DFT results

1. rhombohedral Ca1 I1 P1 Sr1 in R3m, #160: PET-OMAD-S (machine-learned potential) isotropic shear modulus μ (Hill approximation) 19.24 GPa, E_VRH 47.78 GPa, stiffness matrix element C11 63.58 GPa, stiffness matrix element C12 16.68 GPa, stiffness matrix element C13 18.12 GPa, stiffness matrix element C33 46.76 GPa